Relaxed structures from a DFT study of Re on Rh's site at the 1/2⟨110⟩ edge dislocation in Rh (Fm-3m)

They can include metastable forms and reference structures, such as a clean host or a free molecule. Learned potentials proposed many of the starting structures, and made any amorphous part.

The defect in the dipole's cell (ReRh743), relaxed in PBEsol with the first 506 atoms held:
744
Lattice="41.6992 0 0 0.0692 26.1953 2.3156 0 0 9.2623" pbc="T T T"
Rh 36.153 1.019 0.745
Rh 38.925 1.153 0.724
Rh 0.006 1.285 0.7
Rh 11.214 1.309 0.691
Rh 2.791 1.379 0.671
Rh 5.601 1.407 0.656
Rh 8.422 1.389 0.664
Rh 22.491 7.32 0.716
Rh 25.157 7.276 0.715
Rh 27.825 7.275 0.715
Rh 30.493 7.317 0.715
Rh 19.832 7.403 0.717
Rh 33.156 7.396 0.716
Rh 17.188 7.516 0.725
Rh 35.806 7.503 0.72
Rh 38.43 7.634 0.739
Rh 33.389 0.894 0.767
Rh 14.578 7.658 0.751
Rh 12.017 7.824 0.811
Rh 41.007 7.792 0.788
Rh 1.848 7.905 0.868
Rh 4.384 7.889 0.949
Rh 9.481 7.899 0.9
Rh 6.939 7.875 0.963
Rh 7.033 3.547 1.344
Rh 12.718 3.399 1.441
Rh 1.308 3.503 1.411
Rh 9.903 3.521 1.391
Rh 4.162 3.551 1.354
Rh 29.216 2.93 1.529
Rh 31.953 3.004 1.519
Rh 34.696 3.109 1.502
Rh 37.447 3.234 1.481
Rh 15.493 3.253 1.474
Rh 40.213 3.371 1.452
Rh 21.224 9.548 1.485
Rh 23.859 9.484 1.477
Rh 26.498 9.463 1.474
Rh 29.138 9.481 1.477
Rh 31.776 9.541 1.483
Rh 18.597 9.649 1.496
Rh 34.407 9.638 1.492
Rh 15.987 9.783 1.515
Rh 37.022 9.764 1.509
Rh 13.395 9.936 1.548
Rh 39.62 9.91 1.537
Rh 34.248 16.243 1.51
Rh 36.844 16.389 1.54
Rh 0.509 10.043 1.577
Rh 3.093 10.103 1.615
Rh 5.663 10.103 1.632
Rh 8.229 10.099 1.623
Rh 10.809 10.058 1.59
Rh 39.457 16.518 1.558
Rh 0.388 16.619 1.567
Rh 10.941 16.633 1.568
Rh 3.026 16.684 1.574
Rh 5.665 16.708 1.577
Rh 8.304 16.691 1.575
Rh 5.607 5.671 1.94
Rh 2.731 5.662 2.002
Rh 8.459 5.662 1.965
Rh 11.401 5.601 2.108
Rh 16.992 5.339 2.244
Rh 35.967 5.327 2.25
Rh 14.24 5.472 2.208
Rh 38.702 5.452 2.223
Rh 41.498 5.583 2.156
Rh 30.432 11.698 2.241
Rh 7.062 25.436 2.25
Rh 22.426 5.138 2.272
Rh 25.132 5.09 2.277
Rh 27.836 5.09 2.277
Rh 30.541 5.136 2.273
Rh 19.714 5.225 2.262
Rh 33.25 5.219 2.264
Rh 33.052 11.78 2.257
Rh 35.662 11.901 2.276
Rh 38.263 12.043 2.299
Rh 14.754 12.065 2.305
Rh 12.157 12.201 2.336
Rh 40.862 12.181 2.328
Rh 32.866 18.359 2.256
Rh 35.438 18.519 2.309
Rh 38.056 18.652 2.33
Rh 1.667 18.846 2.336
Rh 40.704 18.763 2.335
Rh 4.334 18.893 2.336
Rh 7.002 18.897 2.336
Rh 9.669 18.858 2.336
Rh 34.92 25 2.33
Rh 37.693 25.135 2.309
Rh 12.598 25.284 2.283
Rh 40.458 25.262 2.287
Rh 1.52 25.368 2.266
Rh 4.286 25.429 2.251
Rh 9.834 25.385 2.261
Rh 1.765 12.274 2.36
Rh 4.365 12.309 2.383
Rh 6.959 12.308 2.386
Rh 9.555 12.281 2.368
Rh 32.139 24.871 2.355
Rh 37.538 1.086 3.05
Rh 12.607 1.247 3.021
Rh 40.314 1.221 3.028
Rh 1.398 1.339 3
Rh 4.191 1.401 2.976
Rh 7.014 1.404 2.972
Rh 9.82 1.358 2.991
Rh 23.824 7.293 3.031
Rh 26.491 7.27 3.03
Rh 29.16 7.291 3.031
Rh 21.16 7.357 3.032
Rh 31.826 7.352 3.031
Rh 34.484 7.447 3.033
Rh 18.507 7.456 3.035
Rh 15.878 7.583 3.05
Rh 37.122 7.566 3.042
Rh 31.704 13.924 3.019
Rh 34.305 14.039 3.05
Rh 32.009 0.839 3.093
Rh 34.77 0.955 3.071
Rh 13.291 7.742 3.093
Rh 39.725 7.71 3.074
Rh 0.58 7.864 3.14
Rh 36.904 14.182 3.078
Rh 13.514 14.338 3.102
Rh 39.507 14.319 3.099
Rh 0.423 14.427 3.116
Rh 10.9 14.44 3.12
Rh 3.044 14.491 3.131
Rh 5.663 14.512 3.139
Rh 8.281 14.496 3.134
Rh 36.52 20.767 3.131
Rh 39.245 20.887 3.111
Rh 0.26 20.987 3.099
Rh 11.084 21.003 3.098
Rh 2.967 21.057 3.092
Rh 5.671 21.086 3.089
Rh 8.376 21.067 3.091
Rh 3.115 7.908 3.229
Rh 10.748 7.88 3.169
Rh 33.753 20.635 3.176
Rh 5.66 7.875 3.282
Rh 8.213 7.888 3.255
Rh 2.727 3.541 3.696
Rh 5.598 3.55 3.658
Rh 8.47 3.543 3.677
Rh 11.318 3.47 3.736
Rh 30.584 2.962 3.841
Rh 33.324 3.054 3.827
Rh 36.07 3.17 3.808
Rh 14.108 3.325 3.774
Rh 38.828 3.302 3.783
Rh 41.604 3.441 3.75
Rh 22.541 9.511 3.796
Rh 25.179 9.468 3.791
Rh 27.818 9.467 3.79
Rh 30.457 9.506 3.795
Rh 19.909 9.594 3.805
Rh 33.093 9.586 3.803
Rh 17.29 9.713 3.82
Rh 35.717 9.698 3.815
Rh 38.323 9.835 3.837
Rh 14.689 9.859 3.846
Rh 32.954 16.171 3.806
Rh 35.545 16.317 3.842
Rh 1.567 23.199 3.843
Rh 9.782 23.215 3.841
Rh 4.304 23.256 3.836
Rh 7.043 23.263 3.835
Rh 12.102 10.006 3.884
Rh 40.914 9.983 3.872
Rh 1.802 10.084 3.913
Rh 4.38 10.106 3.942
Rh 6.945 10.101 3.946
Rh 9.517 10.087 3.924
Rh 38.149 16.457 3.866
Rh 12.256 16.589 3.879
Rh 40.77 16.573 3.879
Rh 1.706 16.656 3.886
Rh 4.346 16.701 3.892
Rh 6.985 16.704 3.892
Rh 9.623 16.667 3.887
Rh 35.018 22.852 3.903
Rh 37.778 22.985 3.877
Rh 40.526 23.104 3.858
Rh 9.921 5.642 4.338
Rh 4.181 5.672 4.271
Rh 7.027 5.668 4.258
Rh 1.252 5.631 4.398
Rh 15.623 5.404 4.545
Rh 12.839 5.542 4.488
Rh 40.089 5.519 4.515
Rh 23.779 5.109 4.591
Rh 26.484 5.084 4.593
Rh 29.188 5.107 4.591
Rh 21.071 5.178 4.583
Rh 31.895 5.173 4.585
Rh 18.355 5.279 4.57
Rh 34.607 5.27 4.573
Rh 37.33 5.388 4.554
Rh 29.122 11.675 4.55
Rh 31.743 11.733 4.564
Rh 34.359 11.836 4.581
Rh 36.964 11.971 4.602
Rh 13.456 12.138 4.636
Rh 39.562 12.115 4.629
Rh 34.145 18.441 4.602
Rh 36.742 18.589 4.638
Rh 39.378 18.711 4.65
Rh 36.308 25.068 4.635
Rh 39.076 25.2 4.614
Rh 0.14 25.319 4.592
Rh 11.216 25.34 4.587
Rh 2.901 25.405 4.573
Rh 5.673 25.44 4.565
Rh 8.449 25.417 4.569
Rh 0.464 12.235 4.659
Rh 10.856 12.248 4.668
Rh 3.066 12.298 4.689
Rh 5.662 12.311 4.703
Rh 8.256 12.3 4.695
Rh 0.334 18.808 4.651
Rh 11.001 18.823 4.651
Rh 3 18.874 4.652
Rh 5.669 18.9 4.652
Rh 8.336 18.883 4.652
Rh 33.53 24.933 4.658
Rh 0.006 1.285 5.331
Rh 11.214 1.309 5.322
Rh 2.791 1.379 5.302
Rh 5.601 1.407 5.287
Rh 8.422 1.389 5.295
Rh 22.491 7.32 5.347
Rh 25.157 7.276 5.346
Rh 27.825 7.275 5.346
Rh 30.493 7.317 5.347
Rh 19.832 7.403 5.348
Rh 33.156 7.396 5.347
Rh 33.389 0.894 5.398
Rh 36.153 1.019 5.376
Rh 38.925 1.153 5.355
Rh 17.188 7.516 5.356
Rh 35.806 7.503 5.351
Rh 38.43 7.634 5.37
Rh 14.578 7.658 5.382
Rh 12.017 7.824 5.443
Rh 41.007 7.792 5.419
Rh 33.005 13.975 5.351
Rh 35.604 14.11 5.38
Rh 38.204 14.253 5.405
Rh 12.208 14.394 5.427
Rh 40.813 14.378 5.423
Rh 1.733 14.465 5.44
Rh 9.59 14.474 5.443
Rh 37.885 20.829 5.435
Rh 40.603 20.94 5.42
Rh 1.614 21.026 5.41
Rh 9.729 21.04 5.409
Rh 4.32 21.077 5.406
Rh 7.023 21.083 5.405
Rh 1.848 7.905 5.5
Rh 9.481 7.899 5.531
Rh 4.354 14.506 5.452
Rh 6.972 14.509 5.454
Rh 35.145 20.702 5.464
Rh 4.384 7.889 5.58
Rh 6.939 7.875 5.594
Rh 1.308 3.503 6.042
Rh 7.033 3.547 5.975
Rh 9.903 3.521 6.022
Rh 4.162 3.551 5.985
Rh 34.696 3.109 6.133
Rh 37.447 3.234 6.112
Rh 15.493 3.252 6.105
Rh 12.718 3.399 6.072
Rh 40.213 3.371 6.083
Rh 21.224 9.548 6.116
Rh 23.859 9.484 6.108
Rh 26.498 9.463 6.105
Rh 29.138 9.481 6.108
Rh 31.776 9.541 6.114
Rh 18.597 9.649 6.127
Rh 34.407 9.638 6.123
Rh 15.987 9.783 6.147
Rh 37.022 9.764 6.14
Rh 34.248 16.243 6.141
Rh 5.673 23.266 6.15
Rh 29.216 2.93 6.161
Rh 31.953 3.004 6.15
Rh 13.395 9.936 6.179
Rh 39.62 9.91 6.169
Rh 0.509 10.043 6.208
Rh 3.093 10.103 6.246
Rh 10.809 10.058 6.221
Rh 36.844 16.389 6.171
Rh 39.457 16.518 6.189
Rh 0.388 16.619 6.198
Rh 10.941 16.633 6.199
Rh 3.026 16.684 6.205
Rh 5.665 16.708 6.208
Rh 8.304 16.691 6.206
Rh 33.633 22.782 6.235
Rh 36.4 22.92 6.205
Rh 39.153 23.047 6.183
Rh 0.198 23.155 6.166
Rh 2.935 23.233 6.154
Rh 8.413 23.245 6.153
Rh 11.152 23.174 6.163
Rh 5.663 10.103 6.263
Rh 8.229 10.099 6.254
Rh 2.731 5.662 6.633
Rh 5.607 5.671 6.571
Rh 8.459 5.662 6.597
Rh 11.401 5.601 6.739
Rh 14.24 5.472 6.839
Rh 41.498 5.583 6.787
Rh 22.426 5.138 6.903
Rh 25.132 5.09 6.908
Rh 27.836 5.09 6.908
Rh 30.541 5.136 6.904
Rh 19.714 5.225 6.893
Rh 33.25 5.219 6.895
Rh 16.992 5.339 6.875
Rh 35.967 5.327 6.881
Rh 38.702 5.452 6.854
Rh 30.432 11.698 6.872
Rh 33.052 11.78 6.888
Rh 35.662 11.901 6.907
Rh 38.263 12.043 6.93
Rh 14.754 12.065 6.936
Rh 32.866 18.359 6.887
Rh 35.438 18.519 6.94
Rh 37.693 25.135 6.94
Rh 12.598 25.284 6.914
Rh 40.458 25.262 6.919
Rh 1.52 25.368 6.897
Rh 4.286 25.429 6.883
Rh 7.062 25.436 6.881
Rh 9.834 25.385 6.892
Rh 12.157 12.201 6.967
Rh 40.862 12.181 6.959
Rh 1.765 12.274 6.991
Rh 4.365 12.309 7.014
Rh 6.959 12.308 7.017
Rh 9.555 12.281 6.999
Rh 38.056 18.652 6.961
Rh 1.667 18.846 6.967
Rh 40.704 18.763 6.967
Rh 4.334 18.893 6.967
Rh 7.002 18.897 6.967
Rh 9.669 18.858 6.967
Rh 32.139 24.871 6.986
Rh 34.92 25 6.961
Rh 1.398 1.339 7.631
Rh 4.191 1.401 7.607
Rh 7.014 1.404 7.603
Rh 9.82 1.358 7.622
Rh 31.704 13.924 7.65
Rh 32.009 0.839 7.724
Rh 34.77 0.955 7.702
Rh 37.538 1.086 7.681
Rh 12.607 1.247 7.652
Rh 40.314 1.221 7.659
Rh 23.824 7.293 7.662
Rh 26.491 7.27 7.661
Rh 29.16 7.291 7.662
Rh 21.16 7.357 7.663
Rh 31.826 7.352 7.662
Rh 34.484 7.447 7.663
Rh 18.507 7.456 7.666
Rh 15.878 7.583 7.681
Rh 37.122 7.566 7.673
Rh 13.291 7.742 7.723
Rh 39.725 7.71 7.705
Rh 34.305 14.039 7.682
Rh 36.904 14.182 7.709
Rh 13.514 14.338 7.733
Rh 39.507 14.319 7.73
Rh 0.423 14.427 7.747
Rh 39.245 20.887 7.742
Rh 0.26 20.987 7.73
Rh 11.084 21.003 7.729
Rh 2.967 21.057 7.723
Rh 5.671 21.086 7.721
Rh 8.376 21.067 7.722
Rh 0.58 7.864 7.771
Rh 10.748 7.88 7.8
Rh 10.9 14.44 7.751
Rh 3.044 14.491 7.762
Rh 5.663 14.512 7.77
Rh 8.281 14.496 7.765
Rh 33.753 20.635 7.808
Rh 36.52 20.767 7.763
Rh 3.115 7.909 7.86
Rh 5.66 7.875 7.913
Rh 8.213 7.888 7.885
Rh 2.727 3.541 8.327
Rh 5.598 3.55 8.288
Rh 8.47 3.543 8.308
Rh 36.07 3.17 8.439
Rh 14.108 3.325 8.405
Rh 38.828 3.302 8.414
Rh 41.604 3.441 8.381
Rh 11.318 3.469 8.366
Rh 22.541 9.511 8.427
Rh 25.179 9.468 8.421
Rh 27.818 9.467 8.421
Rh 30.457 9.506 8.426
Rh 19.909 9.594 8.436
Rh 33.093 9.586 8.434
Rh 35.717 9.698 8.446
Rh 32.954 16.171 8.437
Rh 30.584 2.962 8.472
Rh 33.324 3.054 8.457
Rh 17.29 9.713 8.451
Rh 38.323 9.835 8.468
Rh 14.689 9.859 8.477
Rh 12.102 10.006 8.515
Rh 40.914 9.983 8.503
Rh 1.802 10.084 8.544
Rh 35.545 16.317 8.473
Rh 38.149 16.457 8.497
Rh 12.256 16.589 8.51
Rh 40.77 16.573 8.51
Rh 1.706 16.656 8.517
Rh 4.346 16.701 8.523
Rh 6.985 16.704 8.523
Rh 9.623 16.667 8.518
Rh 35.018 22.852 8.534
Rh 37.778 22.985 8.508
Rh 40.526 23.104 8.489
Rh 1.567 23.199 8.474
Rh 9.782 23.215 8.472
Rh 4.304 23.256 8.467
Rh 7.043 23.263 8.466
Rh 4.38 10.106 8.573
Rh 6.945 10.101 8.577
Rh 9.517 10.087 8.555
Rh 4.181 5.672 8.902
Rh 7.027 5.668 8.889
Rh 1.251 5.631 9.029
Rh 9.921 5.642 8.969
Rh 12.839 5.542 9.119
Rh 40.089 5.519 9.145
Rh 23.779 5.109 9.221
Rh 26.484 5.084 9.224
Rh 29.188 5.107 9.222
Rh 21.071 5.178 9.214
Rh 31.895 5.173 9.216
Rh 18.355 5.279 9.201
Rh 34.607 5.27 9.204
Rh 15.623 5.404 9.176
Rh 37.33 5.388 9.185
Rh 29.122 11.675 9.181
Rh 31.743 11.733 9.195
Rh 34.359 11.836 9.212
Rh 36.964 11.971 9.233
Rh 34.145 18.441 9.233
Rh 39.076 25.2 9.245
Rh 0.14 25.319 9.223
Rh 11.216 25.34 9.218
Rh 2.901 25.405 9.204
Rh 5.673 25.44 9.196
Rh 8.449 25.417 9.2
Rh 13.456 12.138 9.266
Rh 39.562 12.115 9.259
Rh 0.464 12.235 9.29
Rh 10.856 12.248 9.299
Rh 3.066 12.298 9.32
Rh 5.662 12.311 9.334
Rh 8.256 12.3 9.326
Rh 36.742 18.589 9.269
Rh 39.378 18.711 9.28
Rh 0.334 18.808 9.282
Rh 11.001 18.823 9.282
Rh 3 18.874 9.282
Rh 5.669 18.9 9.283
Rh 8.336 18.883 9.282
Rh 33.53 24.933 9.288
Rh 36.308 25.068 9.266
Rh 33.005 13.975 9.982
Rh 35.604 14.11 10.011
Rh 38.204 14.253 10.035
Rh 1.614 21.026 10.041
Rh 9.729 21.04 10.04
Rh 4.32 21.078 10.036
Rh 7.023 21.083 10.036
Rh 12.208 14.394 10.057
Rh 40.813 14.378 10.054
Rh 1.733 14.465 10.071
Rh 4.354 14.506 10.083
Rh 6.972 14.509 10.085
Rh 9.59 14.474 10.074
Rh 35.145 20.702 10.095
Rh 37.885 20.829 10.066
Rh 40.603 20.94 10.051
Rh 36.4 22.92 10.836
Rh 39.153 23.047 10.813
Rh 0.198 23.155 10.796
Rh 2.935 23.233 10.785
Rh 8.413 23.245 10.784
Rh 11.152 23.174 10.794
Rh 5.673 23.266 10.781
Rh 33.633 22.782 10.866
Rh 16.784 1.03 0.744
Rh 14.002 1.174 0.719
Rh 25.09 0.744 0.804
Rh 27.866 0.741 0.803
Rh 22.318 0.794 0.792
Rh 30.632 0.794 0.789
Rh 19.555 0.897 0.769
Rh 23.936 16.071 1.425
Rh 29.075 16.067 1.43
Rh 23.739 2.933 1.531
Rh 26.48 2.908 1.533
Rh 20.999 3.007 1.52
Rh 18.253 3.118 1.5
Rh 21.356 16.122 1.462
Rh 31.66 16.116 1.469
Rh 18.767 16.241 1.5
Rh 16.175 16.401 1.535
Rh 13.566 16.535 1.556
Rh 22.667 18.322 2.127
Rh 25.224 18.29 2.081
Rh 27.785 18.284 2.094
Rh 22.576 11.706 2.239
Rh 25.193 11.665 2.228
Rh 27.811 11.664 2.229
Rh 20.129 18.339 2.233
Rh 30.326 18.261 2.171
Rh 19.959 11.787 2.256
Rh 17.35 11.913 2.277
Rh 17.578 18.525 2.299
Rh 14.97 18.668 2.326
Rh 12.327 18.78 2.333
Rh 18.159 25.001 2.335
Rh 15.373 25.15 2.309
Rh 23.733 24.793 2.393
Rh 26.549 24.77 2.401
Rh 29.36 24.787 2.386
Rh 20.944 24.866 2.366
Rh 15.393 1.102 3.047
Rh 21.31 13.934 3.013
Rh 23.91 13.88 2.986
Rh 26.504 13.863 2.977
Rh 29.1 13.87 2.99
Rh 18.709 14.042 3.046
Rh 26.484 0.739 3.123
Rh 20.935 0.842 3.097
Rh 23.704 0.763 3.114
Rh 29.252 0.76 3.113
Rh 18.167 0.963 3.073
Rh 16.115 14.197 3.077
Rh 16.529 20.778 3.137
Rh 13.8 20.905 3.112
Rh 19.37 20.634 3.212
Rh 30.885 20.53 3.3
Re 22.296 20.539 3.368
Rh 25.084 20.51 3.419
Rh 27.982 20.499 3.413
Rh 25.217 16.082 3.731
Rh 27.787 16.067 3.735
Rh 25.11 2.914 3.849
Rh 27.847 2.91 3.847
Rh 22.37 2.963 3.844
Rh 19.627 3.059 3.827
Rh 16.878 3.179 3.803
Rh 22.646 16.1 3.755
Rh 30.366 16.08 3.764
Rh 20.064 16.171 3.796
Rh 17.474 16.324 3.835
Rh 14.874 16.472 3.863
Rh 20.877 22.683 3.947
Rh 32.242 22.715 3.938
Rh 18.057 22.849 3.908
Rh 15.281 23 3.879
Rh 12.527 23.124 3.856
Rh 23.65 22.628 4.005
Rh 26.543 22.619 4.027
Rh 29.42 22.627 3.994
Rh 23.944 18.308 4.414
Rh 26.504 18.304 4.387
Rh 29.056 18.264 4.442
Rh 23.885 11.681 4.547
Rh 26.502 11.66 4.542
Rh 21.401 18.322 4.496
Rh 31.593 18.293 4.532
Rh 21.267 11.741 4.562
Rh 18.652 11.845 4.582
Rh 16.051 11.987 4.605
Rh 18.862 18.431 4.586
Rh 16.28 18.602 4.63
Rh 13.652 18.728 4.646
Rh 16.765 25.076 4.635
Rh 13.985 25.22 4.611
Rh 22.334 24.831 4.7
Rh 25.162 24.792 4.719
Rh 27.958 24.768 4.71
Rh 30.752 24.822 4.687
Rh 19.536 24.945 4.665
Rh 22.611 13.9 5.312
Rh 25.207 13.869 5.294
Rh 27.801 13.863 5.296
Rh 30.401 13.89 5.319
Rh 20.009 13.979 5.345
Rh 25.091 0.744 5.436
Rh 27.868 0.74 5.436
Rh 22.318 0.798 5.422
Rh 30.632 0.793 5.42
Rh 19.552 0.898 5.402
Rh 16.782 1.03 5.377
Rh 14.002 1.174 5.35
Rh 17.412 14.119 5.378
Rh 14.815 14.271 5.405
Rh 15.164 20.846 5.439
Rh 12.442 20.959 5.42
Rh 32.339 20.574 5.54
Rh 17.923 20.707 5.47
Rh 20.816 20.59 5.576
Rh 23.655 20.53 5.698
Rh 26.54 20.505 5.733
Rh 29.406 20.505 5.693
Rh 26.502 16.074 6.045
Rh 18.253 3.118 6.133
Rh 21.356 16.114 6.095
Rh 23.934 16.085 6.054
Rh 29.074 16.067 6.062
Rh 31.659 16.116 6.1
Rh 18.771 16.245 6.132
Rh 23.74 2.934 6.162
Rh 26.481 2.907 6.166
Rh 20.999 3.008 6.151
Rh 16.177 16.402 6.166
Rh 13.567 16.535 6.187
Rh 19.445 22.777 6.239
Rh 16.668 22.929 6.208
Rh 13.902 23.066 6.182
Rh 25.116 22.629 6.34
Rh 27.976 22.62 6.332
Rh 22.26 22.683 6.324
Rh 30.836 22.656 6.279
Rh 25.222 18.31 6.705
Rh 27.783 18.289 6.721
Rh 22.677 18.276 6.775
Rh 30.325 18.262 6.802
Rh 22.576 11.705 6.869
Rh 25.194 11.666 6.858
Rh 27.811 11.663 6.86
Rh 19.958 11.786 6.887
Rh 17.35 11.913 6.908
Rh 20.143 18.363 6.859
Rh 17.583 18.526 6.929
Rh 15.373 25.15 6.938
Rh 14.972 18.669 6.957
Rh 12.329 18.78 6.965
Rh 23.739 24.795 7.02
Rh 26.549 24.769 7.032
Rh 29.357 24.785 7.015
Rh 20.933 24.873 6.996
Rh 18.155 25.004 6.966
Rh 21.31 13.929 7.645
Rh 23.91 13.879 7.616
Rh 26.504 13.864 7.607
Rh 29.1 13.87 7.621
Rh 20.936 0.841 7.729
Rh 23.703 0.763 7.748
Rh 29.251 0.761 7.745
Rh 18.171 0.96 7.704
Rh 15.394 1.102 7.679
Rh 18.71 14.044 7.677
Rh 16.115 14.197 7.708
Rh 13.801 20.906 7.743
Rh 26.479 0.736 7.752
Rh 19.303 20.634 7.829
Rh 16.537 20.78 7.769
Rh 30.879 20.53 7.934
Rh 22.258 20.535 7.984
Rh 27.959 20.499 8.048
Rh 25.154 20.507 8.058
Rh 16.876 3.181 8.435
Rh 22.648 16.091 8.389
Rh 25.221 16.079 8.363
Rh 27.787 16.068 8.365
Rh 30.366 16.08 8.394
Rh 20.062 16.174 8.427
Rh 25.11 2.914 8.48
Rh 27.849 2.913 8.479
Rh 22.37 2.965 8.473
Rh 19.628 3.059 8.458
Rh 17.474 16.324 8.466
Rh 14.874 16.473 8.494
Rh 18.053 22.855 8.544
Rh 15.281 23 8.51
Rh 12.526 23.124 8.487
Rh 23.69 22.638 8.645
Rh 29.413 22.626 8.625
Rh 20.841 22.7 8.589
Rh 32.241 22.714 8.569
Rh 26.55 22.63 8.663
Rh 23.95 18.295 9.05
Rh 26.506 18.302 9.023
Rh 21.408 18.295 9.128
Rh 29.057 18.265 9.073
Rh 21.267 11.741 9.192
Rh 23.885 11.68 9.178
Rh 26.501 11.663 9.173
Rh 18.653 11.846 9.213
Rh 16.05 11.986 9.236
Rh 31.593 18.294 9.163
Rh 18.868 18.437 9.217
Rh 13.985 25.22 9.242
Rh 16.283 18.601 9.263
Rh 13.653 18.729 9.278
Rh 22.335 24.835 9.316
Rh 25.136 24.777 9.348
Rh 27.961 24.773 9.343
Rh 30.75 24.821 9.317
Rh 19.552 24.931 9.298
Rh 16.761 25.079 9.269
Rh 22.61 13.897 9.944
Rh 25.208 13.867 9.925
Rh 27.802 13.863 9.927
Rh 30.402 13.89 9.95
Rh 20.008 13.979 9.976
Rh 17.411 14.118 10.008
Rh 14.815 14.27 10.037
Rh 17.932 20.706 10.116
Rh 15.166 20.845 10.069
Rh 12.442 20.959 10.05
Rh 20.815 20.568 10.246
Rh 32.341 20.574 10.17
Rh 29.406 20.506 10.323
Rh 23.689 20.52 10.357
Rh 26.546 20.5 10.386
Rh 26.504 16.072 10.677
Rh 16.666 22.928 10.842
Rh 13.902 23.066 10.814
Rh 30.837 22.657 10.909
Rh 19.444 22.773 10.876
Rh 22.263 22.641 10.95
Rh 25.128 22.637 10.972
Rh 27.981 22.623 10.969
